First-principles data

Task: estimate the PBE0-D3(BJ)//ωB97X-D3(BJ) result for the gas-phase ion-pair formation e⁻ + InCl2(hfac) → InCl(hfac)⁺ + Cl⁻ + e⁻ (hfac: hexafluoroacetylacetonato) (remark: not checked against measurements).
Answer: 0 K thermochemical limit for the reaction 7.98 eV

Q: What does r²SCAN-D4/SMD//B3LYP-D4 give for Si–Ge bond cleavage in SiH2(GeH3)-GeH3 (SiGe cluster model) by HF with acetic acid in aqueous solution (associative mechanism, 3 additional explicit waters, preformed etchant complex at 1 mol/L) (remark: this method missed its lab check)?
A: The G(reactant complex) − G(separated reactants) at 25 °C is 36.3 kJ mol⁻¹.

Q: What does LDA on r²SCAN+rVV10 geometries give for a substrate-free ZrO2 film 6 cation layers thick, cut parallel to the (001) plane of the monoclinic P21/c crystal (2×1 cell with bare faces: 1 Ca substituted for Zr, 1 V_O, 54 Å² cell, dopant layer = 2nd cation layer from the surface) (remark: not checked against measurements; includes a move of the O vacancy to the surface)?
A: The solution energy per Ca, taking up rock-salt CaO and giving off monoclinic ZrO2 is 0.372 eV per Ca and the change in vacuum-level discontinuity on dopant incorporation (surface near the dopants minus remote surface) is -1.07 eV.

Q: What does HSE06-D3(BJ)//r²SCAN+rVV10 give for the etch step (*N)2(*NH)SiF + HF(g) + H2O(g) → (*N)2SiF2···*NH2 + H2O(g) (HF adding across the Si-N back bond (to *NH), with H2O as the proton's relay) on β-Si3N4(0001) terminated with 6.0 NH2/nm² and 6.0 NH/nm² (1.50 nm² surface cell) (remark: not checked against measurements)?
A: The total binding energy of the two co-adsorbed molecules before reaction (negative if bound) is -1.31 eV, the ΔE (separated reactants → separated products) is 0.22 eV, the reaction energy before product desorption, relative to the separated reactants is -0.36 eV and the energy to desorb the gaseous product is 0.58 eV.

Q: What does r2SCAN give for Fe on Ga's site next to interstitial F in wurtzite GaN (P63mc) (in its lowest form at each charge) (remark: not checked against measurements)?
A: The V_rel (q = -1, E_F = VBM) is 9.2 Å3, the defect relaxation volume in charge state -1 at E_F = E_CBM is 3.5 Å3, the rate of change of the formation energy with equibiaxial tensile strain in (001), charge -1, Fermi level at the top of the valence band is -146 meV/%, the lowest slope of formation energy vs. tensile strain among defect orientations, uniaxial stress along [100], charge -1, Fermi level at the valence band maximum is -51 meV/% and the maximum strain derivative of the defect formation energy over orientations, uniaxial tension along [100], charge state -1, Fermi level at the VBM is -46 meV/%.

Task: estimate the r2SCAN result for a La_{Zr}-Si_{Zr} pair in monoclinic zirconium dioxide (#14) (defect charge -1, C1 point symmetry).
Answer: average Si–O bond length over 4 bonds to the defect Si 1.655 Å and net integrated spin magnetization 0 μB

Task: estimate the HSE06 on r²SCAN+rVV10 geometries result for Sc/P co-substituted Pca2₁ HfO2 (Sc on 6.25% of cation sites, P on 6.25% of cation sites) (no applied stress, one quasirandom Hf28Sc2P2O64 supercell, lowest-energy route found for polarity inversion of 32 f.u., path unconstrained).
Answer: calculated electronic band gap (at the transition state) 5.67 eV

Task: estimate the PBEsol ΔSCF on r²SCAN+rVV10 geometries result for a surface W atom (bonded to H and 10 W; level with the adsorbate-free surface's top heavy atom; one of 7 alike) beside the adsorbed product of the step SiH2* → SiH* + H* (earlier: SiH4 dissociates at its bond to H, then the fragment gives H to the face) on pristine tungsten (110) substrate (θ = 0.88 nm⁻²) (remark: its lab check passed, but had no case like this; the product may have lower forms).
Answer: W 4f7/2 BE (vs. E_F, one-point calibration to experiment) 31.21 eV and W 4f7/2 chemical shift referenced to the substrate's own W 4f7/2 line -0.18 eV